Ga-site-doped GaSb (F-43m) with 5.5×10²⁰ Ge atoms per cm³ (3.12% of that sublattice), neutral dopants in a periodic supercell, lattice constants fixed at the undoped r2SCAN+rVV10 values, without SOC
functional: TASK on r2SCAN geometries
remark: not checked against measurements
number of free electrons per dopant: 1

α-aluminum(III) oxide, calcium–vacancy complex (Ca_Al–Va_Al), charge -3, spin 1/2, about C1 symmetry, nucleus: O with 3 Al at 1.79 to 1.91 Å, 2.2 Å from the atom with the most spin
functional: DD-PBE0 on HSE06 geometries
isotropic ¹⁷O hyperfine coupling a: -65.7 MHz
axial ¹⁷O hyperfine coupling b (A∥ = a + 2b): -37.0 MHz
quadrupole coupling eQVzz/h of ¹⁷O: 5.69 MHz
net spin on the atom (in its Voronoi cell): 0.217 electrons

amorphous InGaZnO_x (In/Ga/Zn molar ratio 4/1/1), O atom (bonded to 4 In at 2.19 to 2.28 Å), quenched structure 5, no defects
functional: r²SCAN
remark: such values missed their lab check; a learned potential made the glass; the sign means little, as η is near 1
quadrupole coupling C_Q of ¹⁷O: 2.18 MHz
field-gradient asymmetry η: 0.94

the reaction Si2Cl6* → SiCl2SiCl3* + Cl* on Ni-terminated δ-Ni2Si(100) (axes b < a < c) precovered with 1.9 CH2CHCH2 per nm², 1.05 nm² cell
functional: optB88-vdW//rev-vdW-DF2
remark: the same calculation in rev-vdW-DF2 missed its lab check on clean surfaces' barriers; the saddle is mainly another motion than the bond's breaking; the clean surface's value is doubtful
energy of the transition state less that on the clean surface, both relative to the gas: 0.00 eV

4H-SiC (P63mc), Fe on Si's site, on the hexagonal site of Si, net spin 4 μB at charge 0 and 5 μB at charge -1
functional: HSE
remark: such values missed their lab check
relaxation energy (charge 0, from the geometry of charge -1): 0.28 eV
Huang Rhys factor (charge 0, from the geometry of charge -1): 3.8
effective phonon energy (charge 0, along the 0/-1 configuration coordinate): 62 meV
relaxation energy (charge -1, from the geometry of charge 0): 0.30 eV
Huang Rhys factor (charge -1, from the geometry of charge 0): 3.9
effective phonon energy (charge -1, along the 0/-1 configuration coordinate): 67 meV

loss of one H atom from adsorbed CH3OH to the Ru(0001) surface, leaving CH3O* and H*, at a CH3 precoverage of 5.9 per nm², cell cross-section 1.02 nm^2
functional: harmonic transition-state theory on r2SCAN+rVV10//rev-vdW-DF2
remark: the same calculation in rev-vdW-DF2 missed its lab check on clean surfaces' barriers; any barrier to entering the layer is left out
log10 of the reaction probability per collision from the gas (300 °C, if the layer doesn't block it): -2.6

aqueous conversion of [Zr(C4H3O6)(OH)2(H2O)2]⁻ (distorted pentagonal bipyramidal, singlet, ligand bound by 1 alcohol O, 1 alcohol OH and 1 carboxyl O, protonated at coordinated alcohol O) to [Zr(C4H3O6)(OH)2(H2O)]⁻ (octahedral, singlet, ligand bound by 1 alcohol O and 2 carboxyl O, protonated at alcohol O), balanced by liquid water; ligand, in any protonation state: L-tartrate
functional: LC-ωPBE-D3(BJ)/SMD//B3LYP-D4 with no outer waters
remark: not checked against measurements
standard Gibbs energy change at 25 °C: -23.5 kJ/mol

asymmetric Σ75 boundary between bcc Mo grains with (3 -4 0) and (2 -11 10) boundary planes, misorientation 52.2°, with an interstitial N atom, site at rank 133 of 147 in descending stability according to a machine-learned interatomic potential, solute atoms per area 0.67 nm⁻²
functional: r²SCAN
remark: not checked against measurements
segregation energy from its most stable site in bulk Mo (negative if bound): -0.04 eV

InGaZnO4 with an amorphous structure, O atom (bonded to 1 In, 1 Ga and 1 Zn; 2.32 Å from the defect) at an O vacancy holding one H (charge -1; as H on metal; the missing O was bonded to 1 In, 1 Ga and 1 Zn; nearest metals Zn at 1.7 Å, In at 1.9 Å, Ga at 2.3 Å, Ga at 2.6 Å and Ga at 3.1 Å)
functional: r²SCAN
remark: such values missed their lab check; a learned potential made the glass; it may ionize in a larger cell; metals trap two of the electrons, and in HSE06 such forms are almost never as stable as charge +1
quadrupole coupling C_Q of ¹⁷O: 5.55 MHz
field-gradient asymmetry η: 0.13

α-cristobalite SiO2(101) with a single-silanol density of 4.9 nm⁻², band of the O-H stretch of weakly hydrogen-bonded OH bonded to Si (the lower in wavenumber of 2 such; one mode per cell) at the reacting site before the step O-HfBr3* + H → O-HfBr2* + HBr (earlier: HfBr4 binds at O-H and loses Br as HBr), supercell cross-section 1.6 nm²
functional: rev-vdW-DF2
remark: such values missed their lab check in r2SCAN+rVV10
harmonic wavenumber: 3478 cm-1

C replacing O near the interface of an amorphous Al2O3 layer on amorphous InGaZnO4, 6.9 Å into the a-InGaZnO4 from interface 1
functional: HISS
remark: one site in one model; one charge is only metastable; the glass itself may hold the carrier; includes a wider rearrangement of the stack; an unsure charge correction; the same calculation in HSE06 missed its lab check
transition level above valence band of amorphous InGaZnO4 (+6/+4): 3.83 eV

reaction Al(CH3)3Br* → Al(CH3)2Br* + CH3* on Al-terminated D0₂₃-ZrAl3(110)
functional: rev-vdW-DF2
remark: this method missed its lab check; further bonds break past the saddle
activation barrier from the adsorbed reactant: 0.36 eV

SiMe3Cl adsorbed on GaN(10-10), with one OH on each top Ga and one H on each top N, coverage 1.01 per nm², reacted: split into SiC3H10O (with OH from the surface, unbound) and Cl (on Ga), 1 Si-Cl bond opened
functional: r2SCAN+rVV10
remark: not checked against measurements; other products may be lower
reactive adsorption energy from the gas (negative if exothermic): -1.31 eV

β-Si3N4(0001) termination carrying 6.0 NH2 + 6.0 NH per nm², C atom (in C2CoNO3; bonded to O and Co; one of 2 alike) of the adsorbed product of the step Co(CO)3(NO) → Co(CO)2(NO)* + CO, surface coverage 0.67 nm⁻²
functional: HSE06 ΔSCF on r2SCAN+rVV10 geometries
remark: not checked against measurements; the product may have lower forms; less sure, as electrons probably drifted into a level that the hole pulls down
core-level C 1s binding-energy shift (relative to C bonded to O and Co in gaseous Co(CO)3(NO)): -2.81 eV

zinc monoxide (P6_3mc, no. 186), copper on the zinc sublattice at a threading screw dislocation with b = [0001], pure screw, b = [0001] along its own line, minimum-energy core found, single defect in a cell 10.4 Å long along the line
functional: HSE06 on r2SCAN geometries
remark: not checked against measurements
most stable charge state (at the core, Fermi level at mid-gap): 0.00 e
most stable charge state (in the bulk, Fermi level at mid-gap): 0.00 e
transition level above the bulk valence band (+1/0, at the core): 0.95 eV
transition level above the bulk valence band (+1/0, in the bulk): 0.07 eV

amorphous Ga-Zn oxide (Ga:Zn = 2:1), Ga atom (neighbours O at 1.84, 1.91, 1.91, 1.96 and 2.06 Å; nearest metal Zn at 2.82 Å; 4.31 Å from the defect) at an O vacancy holding one H (charge 0; as H on metal; the missing O was bonded to 2 Ga and 1 Zn; nearest metals Ga at 1.7 Å, Ga at 1.9 Å, Zn at 2.0 Å, Zn at 3.1 Å and Ga at 3.3 Å)
functional: HSE06 on r2SCAN geometries
remark: not checked against measurements; a learned potential made the glass; it may ionize in a larger cell; this method's Ga and In couplings were 30 to 70% too small in two measured radicals; the isotropic part lacks core polarization; this form is never the stable one in HSE06
isotropic ⁶⁹Ga hyperfine coupling: 93.0 MHz
principal ⁶⁹Ga hyperfine value (smallest in size): 90.0 MHz
principal ⁶⁹Ga hyperfine value (middle in size): 90.0 MHz
principal ⁶⁹Ga hyperfine value (largest in size): 98.0 MHz